* Cs₂RbWBr₆ (cesium rubidium tungsten bromide) (Fm-3m): AM05 N(E) within ~0.2 eV of EF 1.391 states/eV per atom
* Ag-Cu-Ni-Sn compound Ag₃CuNi₂Sn₂ (Amm2): HSE06 hybrid DFT N(E) within ~0.2 eV of EF 0.333 states/eV per atom
* Li₂AgAs (lithium silver arsenide) (P6₃/mmc): r2SCAN meta-GGA N(E) within ~0.2 eV of EF 0.045 states/eV per atom
* Mo-Cu compound Mo₅Cu (P4/mmm): DFT-LDA N(E) within ~0.2 eV of EF 0.887 states/eV per atom
* zincblende Sn₀.₅Ge₀.₅, -2.25% (110) biaxial strain: DFT-LDA N(E) within ~0.2 eV of EF 0.045 states/eV per atom, elastic strain energy 10.45 meV atom⁻¹, average in-plane normal stress (+ tensile, − compressive) -2.703 GPa
* Zr₂TaC₃ (zirconium tantalum carbide) (P-3m1): HSE06 hybrid DFT N(E) within ~0.2 eV of EF 0.194 states/eV per atom
* ordered In₀.₇₅Al₀.₂₅Bi (R3m): r2SCAN meta-GGA N(E) within ~0.2 eV of EF 0.045 states/eV per atom
* Sr-Ca-Cu compound SrCa₂Cu (P4mm): r2SCAN meta-GGA N(E) within ~0.2 eV of EF 0.904 states/eV per atom, avg. Fermi velocity vF 3.582 10⁵ m/s, isotropically averaged Drude plasma energy 3.615 eV, free-carrier plasma energy in the ab plane 3.457 eV, Drude plasma energy ħω_p along the c axis 3.912 eV, ρ × λ (directional average) 19.49 10⁻¹⁶ Ω m²
* 1T-PdSe₂, +2% strain along [0001], no Poisson relaxation: rev-vdW-DF2 N(E) within ~0.2 eV of EF 0.424 states/eV per atom, avg. Fermi velocity vF 5.071 10⁵ m/s, elastic strain energy 1.446 meV atom⁻¹, axial stress under uniaxial loading (tensile positive) 1.089 GPa
* Ba-Zn-Ga-Mg compound BaZnGa₂Mg (I-4m2): DFT (PBEsol) N(E) within ~0.2 eV of EF 0.448 states/eV per atom, Hill-averaged shear modulus GH 32.10 GPa, Young's modulus (Voigt–Reuss–Hill average) 78.55 GPa, elastic tensor component C11 90.64 GPa, elastic tensor component C12 19.68 GPa, elastic tensor component C13 32.06 GPa
* La-Sn-Ga compound La₃Sn₂Ga (P-3m1): mBEEF N(E) within ~0.2 eV of EF 0.813 states/eV per atom
* ordered LaIn₀.₅Al₀.₅ (P4/mmm): SCAN N(E) within ~0.2 eV of EF 0.444 states/eV per atom, avg. Fermi velocity vF 3.982 10⁵ m/s
* CoPtSe₄ (cobalt platinum selenide) (P2/m), +3% [010] uniaxial strain: r²SCAN+rVV10 N(E) within ~0.2 eV of EF 0.289 states/eV per atom, elastic strain energy 7.425 meV atom⁻¹, axial stress under uniaxial loading (tensile positive) 4.174 GPa
* Zr5Co (P4/mmm): r²SCAN+rVV10 N(E) within ~0.2 eV of EF 1.051 states/eV per atom
* Zn₃Si (zinc silicide) (Pmm2): mBEEF N(E) within ~0.2 eV of EF 0.282 states/eV per atom, avg. Fermi velocity vF 12.43 10⁵ m/s
* HfTiMo6 (Cmmm): HSE06 hybrid DFT N(E) within ~0.2 eV of EF 0.594 states/eV per atom
* Ba-Zn compound Ba₄Zn (I4/m): r2SCAN meta-GGA N(E) within ~0.2 eV of EF 1.140 states/eV per atom
* Ti-Hg compound Ti₈Hg (I4/mmm): BLYP N(E) within ~0.2 eV of EF 1.403 states/eV per atom
* CuTiP₂ (copper titanium phosphide) (P4/nmm): r2SCAN meta-GGA (remark: doubtful: the average over energy may be far from the value at the Fermi level itself, and can even change the other way) N(E) within ~0.2 eV of EF 0.336 states/eV per atom
* La-Ir-Rh compound La₂IrRh (Fm-3m): HSEsol+SOC N(E) within ~0.2 eV of EF 0.384 states/eV per atom
* SrPdCu4 (P-6m2): DFT (PBEsol) N(E) within ~0.2 eV of EF 0.285 states/eV per atom, Hill-averaged shear modulus GH 44.60 GPa, Young's modulus (Voigt–Reuss–Hill average) 117.2 GPa, elastic tensor component C11 148.3 GPa, elastic tensor component C12 70.50 GPa, elastic tensor component C13 78.08 GPa
* NiSnIn (Imma): r²SCAN+rVV10 N(E) within ~0.2 eV of EF 0.429 states/eV per atom
* L12 TiPd3 (Pm-3m), +3% uniaxial strain along [111], other dimensions held: WC (remark: doubtful: the average over energy may be far from the value at the Fermi level itself, and can even change the other way) N(E) within ~0.2 eV of EF 0.647 states/eV per atom, avg. Fermi velocity vF 1.930 10⁵ m/s
* Nb-Mn-Sn compound Nb₂Mn₃Sn (R-3m): BLYP N(E) within ~0.2 eV of EF 1.201 states/eV per atom, spin polarization near the Fermi level 40.91 %, largest local spin magnetic moment μ_spin 1.430 Bohr magnetons
* corundum V₂O₃, -1% (11-20) biaxial strain: DFT (PBEsol) N(E) within ~0.2 eV of EF 0.323 states/eV per atom, spin polarization near the Fermi level 31.10 %, largest local spin magnetic moment μ_spin 0.854 Bohr magnetons, elastic strain energy 2.515 meV atom⁻¹, average in-plane normal stress (+ tensile, − compressive) -4.219 GPa [measured: unstrained V2O3 (R-3c): ordered moment = 1.2 μB (for V)]
* Ni₃In₂Sb (nickel indium antimonide) (P6/mmm): HSE06 hybrid DFT N(E) within ~0.2 eV of EF 0.440 states/eV per atom
* AgCu₂AsTe₄ (I-42m): TASK N(E) within ~0.2 eV of EF 0.152 states/eV per atom
* TiCuGe (titanium copper germanide) (P-62m): DFT-LDA N(E) within ~0.2 eV of EF 0.848 states/eV per atom
* Ta-Al compound Ta₂Al₃ (P4/m): DFT-LDA N(E) within ~0.2 eV of EF 0.459 states/eV per atom
* CaSn₂Sb (calcium tin antimonide) (P4/mmm), (001) in-plane biaxial strain of -4.5%, no out-of-plane cell relaxation: DFT (PBEsol) N(E) within ~0.2 eV of EF 0.465 states/eV per atom, average in-plane normal stress (+ tensile, − compressive) -7.221 GPa
* Rh2ZnIn (P4/mmm), -2% biaxial strain in the (110) plane: mBEEF N(E) within ~0.2 eV of EF 0.292 states/eV per atom, avg. Fermi velocity vF 6.917 10⁵ m/s, elastic strain energy 14.30 meV atom⁻¹, average in-plane normal stress (+ tensile, − compressive) -7.569 GPa
* Nb-V-Al compound Nb₂V₃Al (R-3m), (11-20) in-plane biaxial strain of +2.4%, no out-of-plane cell relaxation: HSE06 hybrid DFT N(E) within ~0.2 eV of EF 0.823 states/eV per atom, elastic strain energy 21.11 meV atom⁻¹, average in-plane normal stress (+ tensile, − compressive) 8.877 GPa